{"compound": "C15 TaV2", "system": "biaxially strained by -1.6% in the (111) plane", "observed": "unstrained TaV2 (C-15, Fd-3m): band gap = 0 eV (a metal, no gap)", "method": "HSE06", "calculated band gap [eV]": 0.00}
{"compound": "Cu2InSb2", "space_group": "P-3m1", "system": "fixed Zn2InSb2 cell", "method": "r2SCAN", "mean distance to the nearest neighbour [Å]": 2.686, "mean distance from the Cu site to its 7 nearest neighbours [Å]": 2.792}